NbMoSe4 (Cm) by r2SCAN+D3(BJ) => near-Fermi-level density of states (DOS, window half-width ≈ 0.2 eV) 0.541 states/eV per atom
epsilon-Ag3Sn (Pmmn), (100) surface, 9.6 Å film by DFT (LDA) => near-Fermi-level density of states (DOS, window half-width ≈ 0.2 eV) 0.237 states/eV per atom